the reaction Ir(EtCp)(cod)* → Ir(EtCp)* + cod* on Ir(100) (cod: 1,5-cyclooctadiene) was studied in r2SCAN+rVV10//rev-vdW-DF2 (remark: this method puts whole depositions too far uphill), where its ΔE_r (each adsorbed species calculated separately) equals -3.83 eV.

An ordered monolayer of the phosphonic acid C18H39O3P (R-PO(OH)2 → RPO3H* + ½ H2, R = octadecyl) on bare Nb(110) (4.34 molecules per nm², 1 per cell) was studied in optB88-vdW on rev-vdW-DF2 geometries (remark: not checked against measurements), where its per-molecule reaction energy ΔE_r (from the uncoated surface and gaseous reactant, ΔE_r < 0 favorable) equals -5.21 eV.

Within r2SCAN+rVV10 with HSE06 band edges + a hydrogenic model with r2SCAN's band mass, Sb-site Ge (GeSb) in ordered Ga0.5Al0.5Sb (space group No. 115) (ordered phase of the alloy) (remark: spin-orbit coupling matters here, and is left out; this method missed its lab check) is found to have an ε(0/-1) − E_v of 0.02 eV and an E_c − ε(0/-1) of 1.07 eV.

Within HSE06-D3(BJ)//r2SCAN+rVV10, the reaction AsCl3(g) → AsCl2* + Cl* (dissociative adsorption; AsCl2 goes to the Ge rest atom and Cl to the Ge adatom) at an adatom and the nearest rest atom (bare Ge and bare Ge) on clean Ge(111)-2×2 with adatoms (1.66 nm² cell) (remark: not checked against measurements) is found to have an E_ads before reaction (negative = bound) of -0.86 eV and a reaction energy from separated reactants to product of -2.16 eV.

Within binary-encounter-Bethe (BEB) theory on G0W0 levels//ωB97X-D3(BJ), gaseous HfCl3(OiPr) (name: trichloro(isopropoxo)hafnium) (remark: not checked against measurements) is found to have an electron-impact ionization rate constant (Maxwellian EEDF, T_e = 2 eV) of 3.6e-16 m³/s, an electron-impact ionization rate constant (Maxwellian EEDF, T_e = 3 eV) of 3.8e-15 m³/s, an electron-impact ionization rate constant (Maxwellian EEDF, T_e = 5 eV) of 2.9e-14 m³/s and an electron-impact ionization rate constant (Maxwellian EEDF, T_e = 10 eV) of 1.6e-13 m³/s.

The band of the antisymmetric Ru-C stretch of CH bonded to two C and Ru (one mode per cell) at the reacting site after the step O-H* + Ru(EtCp)(dmpd) → O-Ru(EtCp)* + Hdmpd (dmpd = 2,4-dimethylpentadienyl) on HfO2(-111) (monoclinic, hydroxylated, terminal OH 2.3/nm², bridging OH 2.3/nm²) (1.3 nm² surface cell) was studied in rev-vdW-DF2 (remark: the product may have lower forms), where its mean bond distance of the stretching bonds equals 2.143 angstrom.

Ge-site K (KGe) in zinc blende Ge0.5Si0.5 (space group No. 216) was studied in DD-RSH-CAM (remark: not converged with the cell's size), where its ε(0/-1) − E_v equals 0.65 eV and its E_c − ε(0/-1) equals 0.36 eV.

The reaction Si-C + CH3OH → Si-OCH3 + H-C of one molecule with one Si-C bond in organosilicate glass (SiCOH) with 25% of the bridging O atoms replaced by CH2 (Si32C16O48H32 supercell) (scission of a representative 1.88 Å bond, with 2 O and 2 C around the attacked silicon and 2 H and 2 Si around the leaving carbon, whose other bonds lie 107°, 108° and 118° from it) was studied in r2SCAN+rVV10 (remark: barely checked against measurements; the glass is a bond-switching model; probably about 0.2 eV too low, to judge by coupled cluster on molecules), where its relative TS energy ΔE_TS (w.r.t. the gas-phase reactant and guest-free glass) equals 1.84 eV and its activation energy E_a from the lowest-energy pre-reaction state at the bond equals 2.46 eV.